Crystal; Symmetry; Case; Functional; Remark; Result
the aqueous conversion of [Pb(SO4)(OH)(H2O)3]⁻ (square pyramidal, singlet, ligand bound by 1 sulfuryl O) to [Pb(SO4)(OH)(H2O)2]⁻ (seesaw, singlet, ligand bound by 1 sulfuryl O); -; "balanced by liquid water; ligand, in any protonation state: sulfate"; ωB97M-V/SMD//B3LYP-D4 with 12 explicit outer waters and a learned potential's vibrations; "not checked against measurements; unsure by about 10 kJ/mol"; ΔG° at 25 °C 2.0 kJ/mol
cubic Zn₄SeS₃; No. 215; Al-for-Zn substitution, alloy with ordered site occupancies; DD-RSH-CAM + a hydrogenic model with r²SCAN's band mass; this method missed its lab check; "E(+1/0) - E_VBM 3.67 eV; E_CBM - E(+1/0) 0.03 eV"
ferroelectric orthorhombic HfO₂; -; Ta–C defect pair (Ta_Hf–C_O), charge 0, spin 1/2, on the O site with 3 Hf at a mean 2.10 Å, about C1 symmetry, nucleus: Hf with 6 O at 2.04 to 2.27 Å and 1 C at 2.24 Å, 2.24 Å from the atom with the most spin; hybrid DFT (HSE06); "this charge is never the stable one; the electron may be partly the host's own"; "Voronoi atomic spin population ρ 0.005 electrons; d-orbital spin population in the atom's PAW sphere 0.002 electrons"
amorphous In-Ga-Zn oxide (In:Ga:Zn = 2:3:1); -; "Ga atom (bonded to 4 O; 3.42 Å from the defect) at an O vacancy (charge 0; the missing O was bonded to 2 Ga and 1 Zn; nearest metals Ga at 1.6 Å, Ga at 1.7 Å, Zn at 2.7 Å, Ga at 3.4 Å and Zn at 3.5 Å)"; LAK on r²SCAN geometries; "such values missed their lab check; a learned potential made the glass"; ⁷¹Ga QCC (C_Q) 10.1 MHz